Calculations on an O atom (of a hydroxyl; neighbours Zn at 1.96 Å (which has 4 O), Zn at 2.14 Å (5 O), Ga at 2.30 Å (6 O); H at 0.983 Å; 0.98 Å from the defect) at interstitial H (charge +1; as a hydroxyl; nearest metals Ga at 2.5 Å, Zn at 2.5 Å, Zn at 2.7 Å, Ga at 2.8 Å and Ga at 3.0 Å) in amorphous InGaZnO4 with LAK with a full core hole on r2SCAN geometries (remark: such values missed their lab check; a learned potential made the glass; includes a lasting rearrangement of the glass) yield a defect-induced shift of the same atom's O K-edge onset of 1.51 eV and a shift in the center of gravity of the O K-edge absorption relative to the same atom without the defect of 0.87 eV.